Simulation summary

- Ta2NiAl3 (space group R-3m): MACE-MPA-0 (machine-learned potential) lowest optical phonon at the zone centre (negative if imaginary) 102.5 cm⁻¹
- tetragonal SrCu₂SiS₄ (space group I4̄2m), +2.4% biaxial strain in the (001) plane: GGA-PBEsol lowest optical phonon at the zone centre (negative if imaginary) 45.26 cm⁻¹
- trigonal KRhSe₂ (space group P3̄m1), on the lattice of KRhS2: HSE lowest optical phonon at the zone centre (negative if imaginary) 132.7 cm⁻¹
- trigonal TaSi₅C₆ (space group P3m1): PET-OMAD-S (machine-learned potential) lowest optical phonon at the zone centre (negative if imaginary) 59.55 cm⁻¹
- Sn2GeSe3 (space group P3m1), +1.6% biaxial strain in the (11-20) plane, other dimensions held: MACE-MPA-0 (machine-learned potential) lowest optical phonon at the zone centre (negative if imaginary) 31.64 cm⁻¹
- delafossite copper aluminum oxide (space group R3̄m): r²SCAN lowest optical phonon at the zone centre (negative if imaginary) 155.0 cm⁻¹, mean lattice thermal conductivity at 300 K 66.27 W/(m K), lattice thermal conductivity across the c axis at 300 K 59.53 W/(m K), lattice thermal conductivity along the c axis at 300 K 79.76 W/(m K), mean lattice thermal conductivity at 300 K with a single isotope of each element 67.23 W/(m K); vs experiment: thermal conductivity = 3.5 W/(m K) (delafossite, 298 K, bulk material), thermal conductivity = 3.5 W/(m K) (delafossite, 298 K)
- monoclinic Li₃Tl₂Br₅ (space group C2/m), +1% biaxial strain in the (001) plane: GGA-PBEsol lowest optical phonon at the zone centre (negative if imaginary) 29.14 cm⁻¹, mean electronic relative permittivity 4.129, long-wavelength refractive index (mean over directions) 2.032
- MnAlSi (space group I4/mmm), on the lattice of MnGaSi: r²SCAN lowest optical phonon at the zone centre (negative if imaginary) 131.9 cm⁻¹
- ZrHf3N4 (space group I4/mmm): PET-MAD-S 1.6 (machine-learned potential) lowest optical phonon at the zone centre (negative if imaginary) 117.2 cm⁻¹
- orthorhombic Rh₂CdHg₃ (space group Cmmm), +3% uniaxial strain along [010]: r²SCAN lowest optical phonon at the zone centre (negative if imaginary) 49.48 cm⁻¹
- Cs2ZrCl6 (space group P-3m1), +1.5% uniaxial strain along [1-100], other dimensions held: GGA-PBEsol lowest optical phonon at the zone centre (negative if imaginary) 39.43 cm⁻¹
- hexagonal aluminum diboride (AlB₂) (space group P6/mmm), -0.5% uniaxial strain along [0001]: HSE lowest optical phonon at the zone centre (negative if imaginary) 306.8 cm⁻¹
- orthorhombic Zn₅S₂Se₃ (space group Imm2): Stillinger-Weber (force field) lowest optical phonon at the zone centre (negative if imaginary) 74.72 cm⁻¹
- rhombohedral K₃TeO₃F₃ (space group R3): r²SCAN lowest optical phonon at the zone centre (negative if imaginary) 64.85 cm⁻¹, mean electronic relative permittivity 2.328, long-wavelength refractive index (mean over directions) 1.526, birefringence (extraordinary less ordinary index) -0.015
- orthorhombic LaAuOS (space group Cmme): LDA lowest optical phonon at the zone centre (negative if imaginary) 39.41 cm⁻¹
- trigonal Ti₃SO₅ (space group P31m): GFN1-xTB (tight binding) lowest optical phonon at the zone centre (negative if imaginary) -158.1 cm⁻¹
- orthorhombic Ti₆Nb₃NiPd₂ (space group Cmmm), +2.25% shear strain between [100] and [001]: r²SCAN lowest optical phonon at the zone centre (negative if imaginary) 81.34 cm⁻¹
- tetragonal silver indium selenide: r²SCAN lowest optical phonon at the zone centre (negative if imaginary) 24.24 cm⁻¹
- tetragonal Pb₅S₂Se₃ (space group I4/mmm): GGA-PBEsol lowest optical phonon at the zone centre (negative if imaginary) 14.37 cm⁻¹
- tetragonal CaPdAlSi₂ (space group I4̄m2), +3.6% biaxial strain in the (100) plane, other dimensions held: SevenNet-l3i5 (machine-learned potential) lowest optical phonon at the zone centre (negative if imaginary) -54.76 cm⁻¹
- hexagonal NaCaLuH₆ (space group P6̄), at 5 GPa: GGA-PBEsol lowest optical phonon at the zone centre (negative if imaginary) 73.21 cm⁻¹
- trigonal diniobium carbide (Nb₂C) (space group P3̄m1), -1.2% uniaxial strain along [0001]: HSE lowest optical phonon at the zone centre (negative if imaginary) 171.4 cm⁻¹
- TiPSe (space group Immm), on the lattice of ZrPSe: PET-OMat-S (machine-learned potential) lowest optical phonon at the zone centre (negative if imaginary) 43.52 cm⁻¹
- orthorhombic RuCu₂ (space group Immm): GGA-PBEsol lowest optical phonon at the zone centre (negative if imaginary) 151.0 cm⁻¹, electron-phonon coupling constant λ 0.415, electrons' mean free path at 300 K 5.375 nm
- LuRu2B2 (space group I4/mmm): r²SCAN lowest optical phonon at the zone centre (negative if imaginary) 89.92 cm⁻¹
- Zr2NbMo5 (space group C2/m): MACE-MPA-0 (machine-learned potential) lowest optical phonon at the zone centre (negative if imaginary) 96.95 cm⁻¹
- cubic calcium zirconate: PET-MAD-S 1.6 (machine-learned potential) lowest optical phonon at the zone centre (negative if imaginary) -180.0 cm⁻¹
- orthorhombic NiAu₂CuSn₂ (space group Immm), at 16 GPa: r²SCAN lowest optical phonon at the zone centre (negative if imaginary) 60.42 cm⁻¹
- rhombohedral TlMgZnBO₃Br₂ (space group R3): SevenNet-l3i5 (machine-learned potential) lowest optical phonon at the zone centre (negative if imaginary) 27.74 cm⁻¹
- LiLuPdSn (space group F-43m): HSE lowest optical phonon at the zone centre (negative if imaginary) 131.8 cm⁻¹
- cubic BaSrNb₂O₆ (space group Fm3̄m), at 10 GPa: HISS lowest optical phonon at the zone centre (negative if imaginary) 99.79 cm⁻¹
- monoclinic VSn₃Se₈ (space group P2/m): rVV10 lowest optical phonon at the zone centre (negative if imaginary) -104.5 cm⁻¹